First-principles data

orthorhombic cobalt metagermanate in #70
functional: r²SCAN+U
density: 5.72 g/cm³
energy above competing phases: 69 meV/atom

LaYGeI2 in R3m
functional: BEEF-vdW
density: 4.93 g/cm³

tetragonal Co2NbPt in #119
functional: r²SCAN+rVV10
density: 12.56 g/cm³
cohesive energy: 6.03 eV/atom
states at Fermi level: 0.489 per eV per atom

tetragonal Mo3N2 in #139
functional: DFT (PBE)
density: 9.31 g/cm³
energy above competing phases: 69 meV/atom
cohesive energy: 6.15 eV/atom
states at Fermi level: 0.68 per eV per atom

LiMnSb in F-43m
functional: r2SCAN meta-GGA
density: 4.53 g/cm³
cohesive energy: 2.91 eV/atom

trigonal CoP2V in #164
functional: r2SCAN meta-GGA
density: 5.50 g/cm³
energy above competing phases: 58 meV/atom
cohesive energy: 4.73 eV/atom
states at Fermi level: 0.52 per eV per atom

RbLiCrO4 in P31c
functional: r2SCAN meta-GGA
density: 3.02 g/cm³
energy above competing phases: -11 meV/atom
cohesive energy: 4.61 eV/atom

orthorhombic arsenic tritelluride in #62
functional: r²SCAN+rVV10
density: 5.51 g/cm³
cohesive energy: 2.69 eV/atom
experiment: As2Te3 (C2/m): cohesive energy = 2.64 eV per atom (heats of formation); As2Te3 (monoclinic, C2/m): density = 6.25 g/cm³

orthorhombic Mn2SSe in #59
functional: r²SCAN+rVV10
density: 5.07 g/cm³
energy above competing phases: 6 meV/atom
cohesive energy: 4.19 eV/atom

hexagonal BeEuGe in #194
functional: r2SCAN meta-GGA
density: 6.41 g/cm³
cohesive energy: 3.84 eV/atom
states at Fermi level: 0.80 per eV per atom

trigonal Cl6KMn2 in #162
functional: DFT (PBE)
density: 2.38 g/cm³
energy above competing phases: 2 meV/atom
cohesive energy: 3.20 eV/atom
states at Fermi level: 0.54 per eV per atom

monoclinic P2Te3 in #4, spin polarisation off
functional: r²SCAN+rVV10
density: 4.80 g/cm³
cohesive energy: 2.78 eV/atom

cubic AlIK2O6 in #225
functional: DFT (PBE)
density: 4.63 g/cm³
energy above competing phases: 195 meV/atom
cohesive energy: 3.81 eV/atom
states at Fermi level: 0.08 per eV per atom

orthorhombic lithium disilicate in #20
functional: r2SCAN meta-GGA
density: 2.19 g/cm³
cohesive energy: 5.71 eV/atom
experiment: Li2Si2O5 (phase not stated): density = 2.454 g/cm³

Co2ClF5 in C2
functional: r²SCAN+U
density: 3.77 g/cm³
energy above competing phases: 119 meV/atom

rhombohedral Be2C5Zr5 in #166
functional: r2SCAN meta-GGA
density: 6.28 g/cm³
cohesive energy: 6.99 eV/atom
states at Fermi level: 0.118 per eV per atom